Calculated properties

With MACE-MPA-0+D3(BJ) (machine-learned potential), we obtain for Ba2CdSeO6 (Fm-3m) a modulus of rigidity (Hill average) of 55.58 GPa, a Young's modulus (Voigt–Reuss–Hill average) of 141.5 GPa, an elastic constant C11 of 172.5 GPa, an elastic constant C12 of 69.34 GPa, an elastic constant C44 of 58.43 GPa and a Poisson's ratio from the Hill-averaged bulk and shear moduli of 0.273.
Calculations on Hg3Pb2Se5 (R3m) with SevenNet-0 (machine-learned potential) yield a softest optical mode frequency at q = 0 (negative if unstable) of 10.01 cm-1.
Calculations on Heusler TaNi2Al (+1% biaxial strain parallel to (001)) with AM05 yield a density of states within about 0.2 eV of the Fermi energy of 0.580 states/eV per atom, a mean Fermi speed of 3.534 10⁵ m/s, a strain energy of 1.314 meV per atom and an avg. in-plane stress (+ = tension) of 1.671 GPa.
Calculations on NbWS2Te2 (P3m1) with vdW-DF-cx+SOC yield a density of states within about 0.2 eV of the Fermi energy of 0.613 states/eV per atom.
With GFN1-xTB (tight binding), we obtain for the indium gallium nitride InGa2N3 (P3m1) a volume per atom of 14.2 A^3/atom.
With MACE-MPA-0 (machine-learned potential), we obtain for CoAg7 (I4/mmm) (remark: not the ground state; without LO-TO splitting) an ω_max(Γ) of 159 cm-1.
In the lab, RbCl (Fm-3m) shows a formation enthalpy of -430.8 kJ/mol, or -2.232 eV/atom (298 K). With PET-OMAD-S (machine-learned potential), we obtain for the rubidium chloride RbCl (R3m) an E_form of -1.95 eV/atom.
Calculations on Ir4Pt intermetallic (I4/m) with AM05 yield a volume per atom of 14.1 A^3/atom.
Calculations on Ga2Al3P3As2 (Imm2) with HSE06 hybrid DFT yield a calculated band gap of 2.13 eV.
With MACE-MPA-0 (machine-learned potential), we obtain for ScGaCO (R-3m) (in the ScAlCO lattice) (remark: without LO-TO splitting) an ω_max(Γ) of 577 cm-1.
With HISS, we obtain for Pb2TiSe2S2 (Fmm2) (in the Cd2TiSe2S2 lattice) a calculated band gap of 0.00 eV.
With vdW-DF-C09, we obtain for berndtite (SnS2) (P-3m1) (shear strain of +3% between the [11-20] and [1-100] directions) a strain energy of 2.900 meV per atom and a shear stress of 1.370 GPa.